Crystal; Symmetry; System; Theory; Magnetic moment [μ_B/atom]
Cu2 Hf1 Sc3 (110) surface; P4mm, tetragonal; slab thickness = 9.0 Å; HSE06; 0.20
Al2 Eu1 Ge2 (11-20) surface; P-3m1, trigonal; slab thickness = 4.2 Å; PBEsol; 1.40
Cr2 Rh3 Zn1 (101) surface; P4/mmm, tetragonal; slab thickness = 5.7 Å; HSE06; 1.17
Fe2 Pt1 (001) surface; I4_1/amd, tetragonal; slab thickness = 22.6 Å; EV93; 2.01
Ba2 N2 Ni1 (001) surface; I4/mmm, tetragonal; slab thickness = 18.9 Å; BEEF-vdW; 0.40
Fe1 Pd1 Pt4 (110) surface; P4/mmm, tetragonal; slab thickness = 7.7 Å; HSE06; 0.81
CoC4N2H8O4; C2/m; sheet, 1 layer; r2SCAN+D3(BJ); 0.16
O2 V1 (100) surface; I4/m, tetragonal; slab thickness = 10.0 Å; SOGGA; 0.33
Au1 Co1 In1; Imma, orthorhombic; -; PBEsol; 0.26
Hf1 S2 Se2 V1; Cm, monoclinic; -; rVV10; 0.18
FeB4; P63/mmc; -; LDA; 0.13
VSe2; P63/mmc; -; rVV10; 0.28
Fe2PdAl2B2; Cmmm; (100) surface, 5.8 Å film; HSE06; 0.72
α-Gd2S3; -; -; r²SCAN; 2.80
Co1 Fe2 Ni2; R-3m, rhombohedral; -; r2SCAN+rVV10; 1.76
Mn5CuGe2; Amm2; -; PBEsol; 1.06